Zr2AlSi2 (#71) by PET-OMAD-S (machine-learned potential) => volume 17 Å³/atom
W4Se3Te5 (Cm) by rev-vdW-DF2 => volume 24 Å³/atom